First-principles data

Calculations on Cd substituting for Ga (8-fold site) in Y2Pt4NiGa3 (C222) (1 in 9) with r2SCAN+SOC yield a DOS near E_F (about ±0.4 eV) of 0.499 states/eV per atom.

Calculations on substitutional Ge on the Ga site (site 1 of 3) in La₂Au₃ZnGa₄ (P4̄m2) (1 out of 16) with HISS yield a DOS near E_F (about ±0.4 eV) of 0.340 states/eV per atom.

Calculations on a neutral Sn-on-Au antisite (site 3 of 3) in Pd₇Au₆Sn₃ (P4/mmm) (32-atom host supercell) with MGGAC yield a DOS near E_F (about ±0.4 eV) of 0.331 states/eV per atom.

With v2-sregTM, we obtain for a neutral Pb-site vacancy in Zr₂PbO₂ (I4/mmm) (25-atom host supercell) a DOS near E_F (about ±0.4 eV) of 0.480 states/eV per atom.

With r2SCAN+SOC, we obtain for substitutional Au on the Ni site in L12 Ni₃Ge (8.33% Au-doped) a DOS near E_F (about ±0.4 eV) of 0.524 states/eV per atom.

Calculations on a neutral Pt-on-Al antisite (4-fold site) in Sr₂Pt₄GaAl₃ (P4̄m2) (30-atom host supercell) with r2SCAN+D3(BJ)-ATM yield a DOS near E_F (about ±0.4 eV) of 0.418 states/eV per atom.

Calculations on a neutral Sn-site vacancy in Sc₄Ru₂GaSn (R3̄m) (32-atom host supercell) with HSE06 yield a DOS near E_F (about ±0.4 eV) of 0.385 states/eV per atom.

Calculations on substitutional Zn on the Mn site in MnAu₅Al (P4/mmm) (1 out of 4) with BEEF-vdW yield a DOS near E_F (about ±0.4 eV) of 0.362 states/eV per atom, a near-E_F spin polarization of -6.29 %, a total spin moment per cell of 4.349 μ_B and a largest atomic spin magnetic moment of 4.174 μ_B.